Simulation summary

[r²SCAN] CsPO2Cl2 (space group No. 62): electron density-of-states effective mass = 0.92 mₑ, electron effective density of states (Nc) at 300 K = 2.2e+19 cm^-3, CB1–CB2 separation = 0.28 eV, effective mass (holes) = 13 mₑ, effective hole mass for density of states calculations = 15 mₑ, effective density of states in the valence band at 300 K = 1.5e+21 cm^-3